Computed values

1. AgCu2Y6Zn3 [I4mm, #107]: r²SCAN volumetric mass density 6.007 g/cc, mean nearest-neighbour (NN) spacing 3.042 Å, average distance from Zn to its 8 nearest neighbors 3.087 Å, average distance from Ag to its 8 nearest neighbors 3.110 Å
2. Ga2In6SSeTe6 [P1, #1]: GGA-PBEsol volumetric mass density 6.692 g/cc, mean nearest-neighbour (NN) spacing 2.875 Å, lattice parameter along the a axis 7.301 Å, lattice parameter b 8.381 Å, length of lattice vector c 8.410 Å, average distance from Se to its 6 nearest neighbors 2.885 Å
3. Al6Ir2NbTa3 [P3m1, #156]: r²SCAN volumetric mass density 10.69 g/cc, mean nearest-neighbour (NN) spacing 2.627 Å, lattice parameter along the a axis 5.140 Å, length of lattice vector c 8.025 Å, average distance from Ta to its 16 nearest neighbors 3.002 Å, average distance from Nb to its 16 nearest neighbors 3.001 Å
4. Nb3Ni4Ta [I4mm, #107]: r²SCAN volumetric mass density 10.04 g/cc, mean nearest-neighbour (NN) spacing 2.574 Å, lattice parameter along the a axis 4.458 Å, length of lattice vector c 11.55 Å, average distance from Ta to its 14 nearest neighbors 2.877 Å, average distance from Nb to its 14 nearest neighbors 2.879 Å
5. S2Se2SnTe2W2 [P1, #1]: rev-vdW-DF2 volumetric mass density 7.327 g/cc, mean nearest-neighbour (NN) spacing 2.538 Å, lattice parameter along the a axis 6.791 Å, lattice parameter b 7.678 Å, length of lattice vector c 9.732 Å, average distance from S to its 3 nearest neighbors 2.545 Å
6. Co6Fe3Ni4Pd2 [Cm, #8]: GGA-PBEsol volumetric mass density 9.571 g/cc, mean nearest-neighbour (NN) spacing 2.473 Å, lattice parameter along the a axis 4.337 Å, lattice parameter b 7.518 Å, length of lattice vector c 10.41 Å, lattice parameter β (conventional cell) 97.91 °
7. Ga4GeO2Si [C2, #5]: r²SCAN volumetric mass density 5.085 g/cc, mean nearest-neighbour (NN) spacing 2.152 Å, average distance from Si to its 4 nearest neighbors 2.370 Å, average distance from Ge to its 4 nearest neighbors 2.398 Å
8. IrMo3Zr2 [P6_3/mmc, #194]: r²SCAN volumetric mass density 10.31 g/cc, mean nearest-neighbour (NN) spacing 2.748 Å, lattice parameter along the a axis 5.215 Å, length of lattice vector c 9.058 Å, average distance from Mo to its 6 nearest neighbors 2.651 Å
9. Bi2Cu2S4SeSr2Te [Amm2, #38]: r²SCAN volumetric mass density 5.755 g/cc, mean nearest-neighbour (NN) spacing 2.589 Å, lattice parameter along the a axis 11.01 Å, lattice parameter b 4.078 Å, length of lattice vector c 13.56 Å, average distance from Se to its 2 nearest neighbors 2.572 Å
10. Ag3AuSn2Ti2Te8 [C2]: r²SCAN volumetric mass density 5.840 g/cc, mean nearest-neighbour (NN) spacing 2.705 Å, lattice parameter along the a axis 9.777 Å, lattice parameter b 12.30 Å, length of lattice vector c 8.861 Å, lattice parameter β (conventional cell) 90.12 °
11. CuHfInS3 [P2_1/m, #11]: r²SCAN volumetric mass density 5.726 g/cc, mean nearest-neighbour (NN) spacing 2.524 Å, lattice parameter along the a axis 8.506 Å, lattice parameter b 3.694 Å, length of lattice vector c 8.949 Å, lattice parameter β (conventional cell) 110.8 °
12. SrCaNiSi3 [P-62m]: r²SCAN volumetric mass density 3.624 g/cc, mean nearest-neighbour (NN) spacing 2.617 Å, lattice parameter along the a axis 10.65 Å, length of lattice vector c 3.786 Å, average distance from Ca to its 9 nearest neighbors 3.134 Å, average distance from Sr to its 9 nearest neighbors 3.375 Å
13. Cu2CdSnBi2 [P-4m2]: GGA-PBEsol volumetric mass density 9.393 g/cc, mean nearest-neighbour (NN) spacing 2.809 Å, average distance from Sn to its 4 nearest neighbors 2.798 Å, average distance from Cd to its 4 nearest neighbors 2.830 Å
14. Li2Na2OS3Zr [Cm, #8]: HSE volumetric mass density 2.727 g/cc, mean nearest-neighbour (NN) spacing 2.275 Å, lattice parameter along the a axis 13.16 Å, lattice parameter b 3.617 Å, length of lattice vector c 7.950 Å, lattice parameter β (conventional cell) 122.1 °
15. Sb4As2Se2S [C2/m]: GGA-PBEsol volumetric mass density 5.910 g/cc, mean nearest-neighbour (NN) spacing 2.753 Å, lattice parameter along the a axis 13.57 Å, lattice parameter b 3.973 Å, length of lattice vector c 9.967 Å, lattice parameter β (conventional cell) 120.2 °
16. Pb6S3Sn2Te5 [Cm, #8]: r²SCAN volumetric mass density 7.130 g/cc, mean nearest-neighbour (NN) spacing 2.925 Å, lattice parameter along the a axis 29.21 Å, lattice parameter b 4.440 Å, length of lattice vector c 7.983 Å, lattice parameter β (conventional cell) 94.82 °